Simulation summary

[DFT-HSE06] HfNi2Si3Ti2 in Pm: density of states within about 0.4 eV of the Fermi energy = 0.537 states/eV per atom
[DFT-r2SCAN] BiGaZr6 in Pm-3, Sc_Zr center, on 1 of 24 sublattice sites: lattice parameter a = 5.601 Å, average distance from the dopant site to its 14 nearest neighbors = 3.268 Å, change in average atomic volume = 0.072 %
[r2SCAN0] CoSbTh in F-43m: calculated largest spacing between adjacent energy levels near the Fermi level = 1.896 eV, calculated gap between the highest occupied and lowest unoccupied levels = 1.896 eV
[DFT-PBEsol] CeGaO3 in Pnma, (100)-oriented surface, 8.2 Å slab: vacuum work function = 3.3 eV
[DFT-HSE06] SnGe3S2Se2 in R3m, neutral Ge vacancy (site 2 of 3), 32-atom cell: calculated gap between the highest occupied and lowest unoccupied levels = 0.000 eV
[DFT-PBEsol] HfN5V2Zr2 in R-3m, v_N× center (next to 3 Hf and 3 V), 40-atom supercell, elemental reference states (remark: doubtful: the cells may be in different spin or electronic states, so their differences needn't come from the stated change): formation enthalpy = 2.1 eV
[MS0] C3Hf7 in R-3m, Y_Hf center (site 4 of 4), on 1 of 28 sublattice sites: density of states within about 0.4 eV of the Fermi energy = 0.558 states/eV per atom
[r2SCAN+rVV10] Nb2NiS6 in C2/m, Ni_i× center, 27-atom supercell: max. displacement of host atoms = 0.052 Å
[r2SCAN+rVV10] SnC in R-3m, (11-20) surface, 7.1 Å film: calculated band-gap energy = 0.0 eV
[PET-OMat-S (machine-learned potential)] Lu4PdAuCu2 in Pm: average volume per atom = 21 Å³ per atom
[r2SCAN+rVV10] InTe-I, I_Te center, on 1 of 16 sublattice sites (remark: doubtful: it includes the strain energy of another functional's geometry): substitutional energy = 0.2 eV
[DFT-r2SCAN] Zr3Au3Cu2 in P-62m, (10-10) surface, 5.9 Å film: mean nearest-neighbour (NN) spacing = 2.686 Å, film thickness t from the outermost nuclear positions = 4.302 Å, minimum atomic pair distance r_min = 2.582 Å